- clean monoclinic HfO2(001) slab, N atom (in C4H13N2Si; bonded to 2 C and Si) of reacted SiH(NMe2)3 (split into C4H13N2Si (on Hf and O) and C2H6N (on Hf)), adsorption density 0.95 nm⁻²: r2SCAN on r2SCAN+rVV10 geometries (remark: the surface is metastable, as it has a lower form; other products may be lower) N Bader charge (ground state) -1.57 e, atoms-in-molecules (AIM) charge on N with the core vacancy present and its charge counted -1.34 e, number of electrons gained by the adsorbate on core-hole formation from Bader analysis, which overestimates the charge transfer 0.18
- wurtzite AlN, complex of Be substituting for Al and an interstitial H atom (Be_Al–H_i), q = 0: DFT-r2SCAN 3-atom average QTAIM charge for the lower-valued of 2 kinds of N site 1.9 Å from the defect centre -2.40 e, Bader charge on a single N atom at 1.9 Å from the defect centre, the higher of 2 distinct values there -2.01 e, Al Bader charge (mean of 3 atoms, 3.0 Å from defect centre) 2.40 e, Al Bader charge (mean of 3 atoms, 3.1 Å from defect centre) 2.40 e, Al Bader charge (mean of 3 atoms, 3.3 Å from defect centre) 2.40 e, net Bader charge of one nitrogen atom located 3.3 Å from the centre of the defect -2.41 e